Computed values

Calculations on a Zr–Zr defect pair (Zr_{Al}–Zr_{Al}) in wurtzite aluminum nitride in P6_3mc, no. 186 (charge +1, spin 1/2, about Cs symmetry, nucleus: Al with 4 N at 1.86 to 1.90 Å, 3.15 Å from the atom with the most spin, mean of 2 alike) with hybrid DFT (HSE06) (remark: the isotropic part lacks core polarization) yield an aluminum-27 A-tensor principal value closest to zero of 12.4 MHz, an intermediate-magnitude principal component of A(²⁷Al) of 12.6 MHz and a largest-magnitude principal component of A(²⁷Al) of 14.8 MHz.